Simulation summary

When TiNbCo3Al3 (R-3m) is calculated with vdW-DF-C09, the DOS near E$_F$ (about ±0.4 eV) is 0.741 states/eV per atom. We ran LDA on the Al$_{\mathrm{Sn}}$ defect (site 2 of 2) in Ge$_5$Si$_3$Sn$_2$ (Cm, #8) (on 1 of 6 sublattice sites) and found that its DOS near E$_F$ (about ±0.4 eV) is 0.096 states/eV per atom. We ran rev-vdW-DF2 on the Br$_{\mathrm{Te}}$ defect (site 1 of 3) in MoSeTe$_3$Ti (P3m1, #156) (on 1 of 12 sublattice sites) and found that its DOS near E$_F$ (about ±0.4 eV) is 0.455 states/eV per atom. We ran PW91 on the O$_{\mathrm{N}}$ defect (next to 6 Ti) in Hf$_2$N$_5$Ti$_3$ (I4/mmm, #139) (20% O substitution) and found that its DOS near E$_F$ (about ±0.4 eV) is 0.418 states/eV per atom. When the (100) surface of IrPtSi$_2$ (Pmn2$_1$, #31) (5.3 Å slab) is calculated with PBEsol, the DOS near E$_F$ (about ±0.4 eV) is 0.428 states/eV per atom. When the Va$_{\mathrm{Zr}}^{0}$ defect in HfSe$_2$Te$_2$Zr (P2/m, #10) (24-site supercell) is calculated with LDA, the DOS near E$_F$ (about ±0.4 eV) is 0.380 states/eV per atom. When a neutral Zr-on-Ta antisite in ZrTaC2 (R-3m) (28-atom cell) is calculated with PBEsol, the DOS near E$_F$ (about ±0.4 eV) is 0.268 states/eV per atom. When the Va$_{\mathrm{Lu}}^{0}$ defect in cubic Laves phase Al$_2$Lu (24-site supercell) is calculated with PBEsol, the DOS near E$_F$ (about ±0.4 eV) is 0.436 states/eV per atom.